Simulation summary

With HISS, we obtain for H interstitial near the amorphous Al2O3/amorphous InGaZn4O7 interface (1.2 Å into the amorphous InGaZn4O7 from interface 1, bonded to 1 O at charge +1, bonded to 1 In at charge -1) (remark: one site in one model; a metastable level in HSE06; the same calculation in HSE06 missed its lab check) a (0/-1) charge transition level above the VBM of amorphous InGaZn4O7 of 2.24 eV. Calculations on near-interfacial V_O defect with one H atom added, a-HfO2 on a-InGaZn4O7 (1.8 Å into the amorphous InGaZn4O7 from interface 1) with HISS (remark: one site in one model; the glass itself may hold the carrier; the passivant doesn't stay bonded at the defect; includes a wider rearrangement of the stack; the same calculation in HSE06 missed its lab check) yield a (+3/+1) charge transition level above the VBM of amorphous InGaZn4O7 of 3.36 eV.